Calculated properties

compound	system	method	remark	result
Al replacing Ge or Si at the interface between Si0.75Ge0.25 and the Si(110) substrate	1.19×10¹⁴/cm²	DFT (r2SCAN)	the alloy is an ordered stand-in	site energy when replacing silicon in the second atomic layer of Si0.75Ge0.25, with the main interface site taken as zero 0.00 eV; energy at the Ge site in bulk Si0.75Ge0.25 relative to the main interface site 0.01 eV; energy at the Si site in bulk Si0.75Ge0.25 relative to the main interface site -0.02 eV
a-Ti0.9Ga0.1O1.95 on a 4H-SiC substrate	-	r2SCAN with hybrid band edges	a learned potential made the glass; this method failed a lab check: barrier for electrons	Ec(insulator) - Ec(semiconductor) -0.329 eV
C(111) (diamond type) with a Bi(0001) overlayer	-	r2SCAN+rVV10 with HSE06 band edges	-	Schottky barrier Φn 3.66 eV
MnP-structured PtSi(210) with a Mo(110) overlayer	-	r2SCAN+rVV10	this method failed its lab check	ideal work of separation 3.64 J/m^2; work of adhesion (limited to the metal's work of cohesion) 3.64 J/m^2; contact angle 85 degrees
P21 HfZrO4(001) [ferroelectric hafnia (100)] on Fm-3m LiCl(100)	-	r2SCAN+rVV10 with HSE06 band edges	-	Ev(film) - Ev(substrate) 0.11 eV; Ec(film) - Ec(substrate) -2.06 eV
P-3m1 Ag2F(10-10) on P-4m2 Ga2AsP(100) [zincblende (110)]	-	r2SCAN+rVV10	this method failed a lab check: work of separation	ideal work of separation 1.68 J/m^2
Cd(0001)/1L TiS3 junction	-	r2SCAN+rVV10	-	unrelaxed separation energy per unit area 0.591 J/m^2; out-of-plane spacing between the 2D layer and the electrode 3.092 Å; WF of the contact 3.892 eV; vacuum level change (sheet-covered minus bare surface) 1.031 eV
SrNbO3(010) [Pnma]/In(101) [I4/mmm] interface	-	r2SCAN+rVV10	-	ideal work of separation 1.13 J/m^2; shortest interatomic distance across the interface 3.42 Å; junction contact potential -1.60 eV